First-principles data

crystal, system, functional, remark, Cl-Zr distance in the product between the atoms that were meant to bond [Å]
"F-covered monoclinic ZrO2(-111), 18.0 F atoms/nm²", "ligand transfer F* + AlCl(CH3)2 → Cl* + AlF(CH3)2, which hands Cl to a top Zr atom (originally bonded to 5 F and 3 O; already with 1 Cl in place of as many F), 1.33 nm² supercell", r²SCAN+rVV10, "the ligand ends on another atom; the starting surface has a lower form; the surface is metastable, as it has a lower form", 4.25